DFT results

| Formula | Symmetry | System | Method | Remark | Result |
|---|---|---|---|---|---|
| hcp Ru(0001) / 7 atomic planes of N-terminated rock-salt TiN(111) / fcc Rh(111) junction | - | listed from the bottom up, matched at 9:7:9 surface cells, strained by up to 1.4%, each crystal's close-packed rows turned from the last one's by 19° then 19° | r²SCAN + Landauer transport | this method missed its lab check on sharp joins of pure metals; an idealized interface; it has moments that may be an artifact | area-specific resistance 2.11 fΩ m²; mean electron reflectance for upward incidence from the lower Ru 77.9 %; average electron reflection coefficient, incident from the top Rh 82.7 %; ballistic Landauer conductance per unit area 0.3799 ×10¹⁵ S/m² |
| AlN | P63mc | wurtzite structure, in shear on (0001) along [2-1-10], other stresses relaxed | r2SCAN | - | strain perpendicular to the slip plane at a shear strain of 1.4% 0.0 %; strain perpendicular to the slip plane at a shear strain of 3.5% 0.1 %; strain perpendicular to the slip plane at a shear strain of 7% 0.3 %; strain perpendicular to the slip plane at a shear strain of 10.5% 0.6 %; strain perpendicular to the slip plane at a shear strain of 14% 0.9 %; strain perpendicular to the slip plane at a shear strain of 17.5% 1.3 % |
| V_O plus 2 N replacing 2 neighboring O, near the a-Al2O3/a-In3GaZn2O8 heterointerface | - | 0.4 Å into the amorphous Al2O3 from interface 1 | HSE06 | one site in one model; shallow levels aren't counted; a broken-symmetry spin state | stable charge state at the VBM of amorphous In3GaZn2O8 2 e; stable charge q with the Fermi energy at the amorphous In3GaZn2O8 conduction-band edge 0.00 e |
| hydroxylated monoclinic ZrO2(-111), with 4.5 bridging OH per nm² | - | surface O atom (bonded to 2 H and Zr; donating an H bond to F; 0.9 Å above the adsorbate-free surface's top heavy atom) beside reacted HF (split into F (on Zr) and H (on O)), coverage 0.75 per nm² | r²SCAN on r²SCAN+rVV10 geometries | other products may be lower | atoms-in-molecules (AIM) charge on O in the ground state -1.34 e; Q_Bader of O (final state, incl. core-hole charge) -0.86 e |
| S substituting for Mo at the (112)[1-10] symmetric tilt grain boundary in C11b MoSi2 | - | 1.22 solute atoms per nm² | PBEsol | not checked against measurements | minimum E_seg with respect to an equivalent bulk MoSi2 site (negative if bound) -2.02 eV |
| bare Cu(111) vs. amorphous Si3N4, NH2 and NH densities 4.3 and 4.3 nm⁻² | - | initial uptake of tetrakis(tert-butoxo)hafnium after the inhibitor aniline (100 Pa; a layer with a one-molecule gap in each cell wherever it stays), precursor at 10 Pa | transition-state theory on rev-vdW-DF2//r²SCAN+rVV10 (no better than guessing on published processes) | this method missed its lab check on sticking probabilities; first steps on ideal surfaces, not a film's selectivity; one patch of a glass that a learned potential made; the limits are for a further step that takes 1 s or no time; the slab has a lower form; this approach missed its lab check on selectivity; uptake on Cu(111) is rough | lower bound on log10(r_uptake on Cu(111) / r_uptake on Si3N4) at 250 °C -3.2; lower bound on log10(r_uptake on Cu(111) / r_uptake on Si3N4) at 350 °C -4.1; upper estimate of log10 of the uptake rate on Cu(111) relative to Si3N4 at 250 °C -0.3; upper estimate of log10 of the uptake rate on Cu(111) relative to Si3N4 at 350 °C 0.2 |
| NH2/H-terminated Si(100)-(2×1) (one of each per dimer, all NH2 on the same side of the dimer row) | - | band of the N-H stretch of weakly hydrogen-bonded NH bonded to Mo and Si (one mode per cell) at the reacting site after the step N-H* + MoO2Cl2 → N-MoO2Cl* + HCl, 1.2 nm² cell | rev-vdW-DF2 | the product may have lower forms | wave number (harmonic) 3043 cm^-1 |
| regular Si-O bond near the interface of SiO2 on the polar faces of 4H-SiC | - | 0.1 Å into the amorphous SiO2 from interface 1, the Si face, (0001), of 4H-SiC against SiO2, total charge 0, reaction: Si-O + H2 → Si-H + H-O | HSE06 + transition-state theory with a kT/h prefactor | one path at one site in one model; not checked against measurements | log10 k_r (s⁻¹, ZPE-corrected, T = 125 °C) 4.8; log10 k_r (s⁻¹, ZPE-corrected, T = 400 °C) 8.3 |
| gaseous GeH(vinyl) | - | name: hydrido(vinyl)germanium | ωB97M-V//ωB97X-D3(BJ) | - | multiplicity of the electronic ground state 1 |
| bare Ru(0001) versus methylated amorphous SiO2 (a model of SiOCH), with 2.8 Si-CH3 and 1.4 OH per nm² | - | initial uptake of bis(2,4-dimethylpentadienyl)ruthenium after the inhibitor acetylacetone (enol) (100 Pa; a layer with a one-molecule gap in each cell wherever it stays), precursor at 10 Pa | transition-state theory on optB88-vdW//r²SCAN+rVV10 (no better than guessing on published processes) | r2SCAN+rVV10 missed its lab check on sticking probabilities; first steps on ideal surfaces, not a film's selectivity; one patch of a glass that a learned potential made; the slab may have a lower form; this approach missed its lab check on selectivity; uptake on Ru(0001) may be too high; uptake on SiOCH may be too low | log10 of the uptake rate ratio of Ru(0001) to SiOCH at 150 °C 5.8; log10 of the uptake rate ratio of Ru(0001) to SiOCH at 250 °C 4.2; log10 of the uptake rate ratio of Ru(0001) to SiOCH at 350 °C 3.2 |
| cubic Al | Fm-3m | freestanding 2.35-nm-diameter nanowire oriented along the [100] direction, 109 atoms per repeat, 300 K, current along the wire | RPBE on rescaled r²SCAN geometries | not checked against measurements; the k-mesh may miscount a channel | ballistic conductance 62.4 G₀; ballistic conductance normalised to cross-sectional area 1.08 ×10¹⁵ S/m²; ballistic conductance per unit area normalised by its bulk value 0.704; σ/σ_bulk (same constant τ) 0.530 |
| methylated a-SiO2 representing SiOCH, with surface densities of 2.8 nm⁻² for Si-CH3 and 1.4 nm⁻² for OH | - | reaction O-H* + HfCl4 → O-HfCl3* + HCl at a full inhibitor layer of butylphosphonic acid (bound by BuPO3H2 + OH* → PC4H10O3* + H2O; 0.7 per nm²), 1.45 nm² cell, gas at 10 Pa | transition-state theory on r²SCAN+rVV10 | not checked against measurements; one patch of a glass that a learned potential made; the slab may have a lower form; with estimated vibrations | log10 of the first-order pre-exponential factor for reaction of the adsorbed species in s⁻¹ at 250 °C 13.1; log10(k/s⁻¹) from the adsorbed state at 250 °C -4.8 |
| Ge-Si bond breaking by HF2⁻(aq) in SiGe modeled as a Ge(SiH3)F2-SiH3 cluster | - | 3 further explicit waters, etchant at 1 mol/L, an alternative to the lowest path found, associative path | r²SCAN-D4/SMD//B3LYP-D4 | this method missed its lab check; ωB97M-V's barriers for Ge and SiGe are far above those from measured etch rates | Gibbs energy of activation at 25 °C taken as the largest increase from the reactants or any preceding minimum 127.7 kJ/mol |
| monoclinic HfO2 | P21/c | Ru on Hf's site, charge -3, spin 1/2, about C1 symmetry, nucleus: O with 2 Hf at 1.93 to 1.94 Å, 3.13 Å from the atom with the most spin | PBEsol on HSE06 geometries | this charge is never the stable one | Fermi contact hyperfine coupling a_iso of ¹⁷O -2.66 MHz; ¹⁷O axial hyperfine parameter b with A∥ = a + 2b -1.10 MHz; ¹⁷O quadrupolar coupling constant C_Q 1.11 MHz; N↑ − N↓ in the atom's Voronoi cell 0.008 electrons |
| reaction Ru(acac)3(g) + 3/4 (CH3)3CNH2(g) → Ru(s) + 57/8 C2H4(g) + 3 CO2(g) + 3/4 HCN(g) | - | acac: acetylacetonate | r²SCAN+rVV10//rev-vdW-DF2 | this method missed its lab check, putting depositions too far uphill | electronic reaction energy ΔE_r 7.19 eV; free energy of reaction, ΔG_r, at 200 °C and a partial pressure of 1 bar for each gas -0.33 eV; free energy of reaction, ΔG_r, at 300 °C and a partial pressure of 1 bar for each gas -1.75 eV; free energy of reaction, ΔG_r, at 400 °C and a partial pressure of 1 bar for each gas -3.14 eV |
| wurtzite Al0.67Sc0.33N alloyed with Mg and Hf at 4.17% and 4.17% of the cation sites, respectively | - | stress-free, one quasi-random Al28Sc16Hf2Mg2N48 cell, single domain | HSE06 | the same calculation in r2SCAN+rVV10 missed its lab check | piezoelectric strain coefficient d33 30.0 pm/V; piezoelectric strain coefficient d31 -10.6 pm/V; piezoelectric strain coefficient d15 -2.2 pm/V; substrate-clamped piezoelectric response d33,f along c 14.62 pm/V |
| gas-phase dissociative electron attachment e⁻ + Hf(CF3)(OMe)3 → Hf(CF3)(OMe)2⁻ + OCH3 | - | - | B2GP-PLYP-D3(BJ)//ωB97X-D3(BJ) | not checked against measurements | E_th (thermochemical, 0 K) 4.75 eV |
| splitting of chemisorbed BH into boron and hydrogen adatoms on Mo(110) pre-covered by boron at 23.2 atoms/nm² | - | 1.12 nm² cell | optB88-vdW//rev-vdW-DF2 | not checked against measurements | Δ_rE for separately adsorbed species -0.40 eV |
| wurtzite AlN alloyed with Zn and Si at 16.7% and 16.7% of the cation sites, respectively | - | stress-free, one quasi-random Al32Zn8Si8N48 cell | HSE06 | the same calculation in r2SCAN+rVV10 missed its lab check | squared thickness-mode coupling factor k_t² 4.2 % |
| amorphous In-Zn-O with In:Zn = 1:1 | - | O atom (bonded to 2 In and 2 Zn; 2.54 Å from the defect) at an O vacancy holding one H (charge +1; as H on metal; the missing O was bonded to 4 In; nearest metals In at 2.1 Å, In at 2.2 Å, In at 2.2 Å, In at 2.4 Å and Zn at 3.5 Å) | LAK on r²SCAN geometries | such values missed their lab check; a learned potential made the glass | ¹⁷O quadrupole coupling C_Q (eQV_zz/h) -1.73 MHz |
| dissociative ionization of gaseous Mo(CO)2(PF3) by electron impact to give Mo(CO)2 + PF3⁺ + 2 e⁻ | - | - | ωB97M-V//ωB97X-D3(BJ) | not checked against measurements; a ground state's spin is unsure | E_th (thermochemical, 0 K) 13.71 eV |
| bulk InP (F-43m) in which 3.12% of the phosphorus sites are occupied by sulfur (impurity density 6.1×10²⁰ cm⁻³) | - | periodic array of neutral dopants, at the undoped r2SCAN+rVV10 lattice, no spin-orbit coupling | LAK on r²SCAN geometries | not checked against measurements | number of conduction-band electrons per donor 1 |
| an extra Cl atom in amorphous Ta4N5 | - | mean over cells, without zero-point energy | PBEsol on rescaled r²SCAN geometries | not checked against measurements; an unconverged hop may be higher; leaves out a cell with no converged saddle; for H in metallic glasses such barriers are mostly above the measured ones; a learned potential made the glass | E_a,perm (per atom, vs. Cl2 gas) 2.56 eV |
| cubic Nb | Im-3m | As replacing Nb at the coherent twin interface with (112) twin plane, after sliding sideways from the ideal structure | r2SCAN | - | Q_Bader(As), site nearest the fault plane -1.26 e; nearest-neighbor distance of As on the site nearest the fault plane 2.801 Å; QTAIM charge of As at a site remote from the fault -1.26 e; d_NN(As) far from the fault 2.847 Å; V_rel (far from the fault) -4.0 Å^3 |
| a-Al2O3 surface at a coverage of 7.2 OH/nm² | - | band of the rock of CH3 bonded to Si (the higher in wavenumber of 2 such; 3 modes per cell) at the reacting site after the step O-H* + SiMe3(NMe2) → O-SiMe3* + HNMe2, 1.1 nm² cell | PBEsol | not checked against measurements; one small patch, and a learned potential made the glass; the product may have lower forms | infrared intensity I_⊥ (per cell, field perpendicular to the surface plane) 57 km/mol |
| SiFI3(ads) → SiFI2(ads) + I(ads) on Si-terminated NiSi2(111) | - | - | harmonic transition-state theory on optB88-vdW//rev-vdW-DF2 | the same calculation in rev-vdW-DF2 missed its lab check on barriers; the saddle is mainly another motion than the bond's breaking | log10 of the forward rate coefficient in s⁻¹ at 200 °C 10.3; log10 of the forward rate coefficient in s⁻¹ at 300 °C 10.7; log10 of the forward rate coefficient in s⁻¹ at 400 °C 11.0; log₁₀(k_−1/s⁻¹), reverse step, per site with θ = 1 for each reacting adsorbate, T = 300 °C 0.4; log10 of the reactive uptake coefficient per gas-surface collision at T = 300 °C -0.3 |
| oxidative addition reaction Pt(CH3)2 + N2H4 → Pt(CH3)2(NH2)2 in the gas phase | - | - | transition-state theory with Eckart tunneling on ωB97M-V//ωB97X-D3(BJ) | this method missed its lab check on rates; spin-contaminated; may be far slower at low pressure | log10 of the per-collision reaction probability at 100 °C in the high-pressure limit -14.7; log10 of the per-collision reaction probability at 200 °C in the high-pressure limit -12.7; log10 of the per-collision reaction probability at 300 °C in the high-pressure limit -11.3; log10 of the per-collision reaction probability at 400 °C in the high-pressure limit -10.3 |
| β-N4Si3 | P6_3/m | B_Si–C_N, in its lowest form at each charge | DD-r²SCAN | the supercell may bias an open shell's anisotropy; not checked against measurements | linear strain dependence of the formation energy under in-plane biaxial tension on (001), defect charge +1, Fermi level pinned at the valence band edge -215 meV/%; strain sensitivity of the defect formation energy under [100] uniaxial tensile stress, signed minimum over orientations (q = +1, Fermi level at VBM) -85 meV/%; max. dE_f/dε over orientations (uniaxial stress ∥ [100], tensile ε > 0, q = +1, E_F = E_VBM) -23 meV/% |
| gaseous CH2FCH2F | - | name: 1,2-difluoroethane | ωB97X-D3(BJ) | - | ZPVE 1.674 eV; lowest harmonic frequency 148 cm^-1; highest normal-mode frequency (harmonic) 3137 cm^-1 |
| A-type La2O3 | - | point defect Y_La, in its lowest form at each charge | r2SCAN | not checked against measurements | minimum principal component of the elastic dipole tensor for q = 0 (positive = expansive) -6.5 eV; intermediate principal elastic dipole component, charge 0 (sign convention: positive = expansive) -6.5 eV; maximum eigenvalue of the elastic dipole tensor P_ij for q = 0 (positive = expansive) -4.4 eV |
| amorphous phase of InGaZnO4 (270 K/ps quench) | - | O atom (bonded to 2 Ga and 1 Zn; 2.63 Å from the defect) at an O vacancy holding one H (charge +1; as H on metal; the missing O was bonded to 1 In and 3 Zn; nearest metals Zn at 1.9 Å, Zn at 2.3 Å, In at 2.6 Å, Zn at 2.9 Å and Ga at 3.2 Å) | HSE06 on r²SCAN geometries | such values missed their lab check; a learned potential made the glass; includes a lasting rearrangement of the glass | ¹⁷O quadrupole coupling C_Q (eQV_zz/h) 6.10 MHz |
| hexagonal NRe2 | P6_3/mmc | r2SCAN structure | LAK + Boltzmann transport with a constant mean free path | the same calculation in r2SCAN missed its lab check | effective carrier density derived from the magnitude of the averaged Hall coefficient at 295 K 3.17 ×10²² cm⁻³; Hall mobility μ_H at 295 K per nanometer of mean free path 1.75 cm2/V·s |